Calculated properties

When In-doped wurtzite Zn0.67Mg0.33O with In on 12.5% of cation sites and charge-compensating vacancies on 6.25% of cation sites (stress-free, one quasi-random Zn23Mg16In6O48 cell, uniform polarization reversal through the layered hexagonal structure) is calculated with r2SCAN+rVV10 (remark: this method missed its lab check; real films switch at far lower fields), the intrinsic coercive field from the path's steepest slope (forward) is 2.1 MV/cm and the intrinsic coercive field from the path's steepest slope (backward) is 2.5 MV/cm.